Simulation summary

| compound | space group | theory | result |
|---|---|---|---|
| AgYTe2 | P-421m | HSE06 | calculated band gap 1.48 eV |
| NbWO$_5$(OH) | P1 | r2SCAN, static, by perturbation theory | powder's static d 21.29 pm/V; static d for like polarisations in the best direction 34.19 pm/V |